Simulation summary

* Ab Bc-stacked BN bilayer at 0° twist, biaxial strain of -4%, stacking sequence read from the bottom up, capital letters denote anions: optB86b-vdW (remark: not checked against measurements) potential step (top vacuum minus bottom vacuum) 114.5 mV, interlayer shear frequency ωS in the rigid-layer model 33.8 cm⁻¹, rigid-layer breathing mode frequency 88.2 cm⁻¹, atom-averaged electrostatic potential of the upper layer minus that of the lower layer 111.2 mV